Simulation summary

We ran r2SCAN+DMFT on the frontier bands at 600 K, paramagnetic on double perovskite Ba₂YMoO₆ (bands: r2scan, kelvin: 600) and found that its paramagnet's lasting local moment along one axis by DMFT on the frontier bands is 1 μB.